First-principles data

When AuCuLaGe2 (F222, no. 22) is calculated with HSE06 hybrid DFT, the theoretical band gap is 0.00 eV.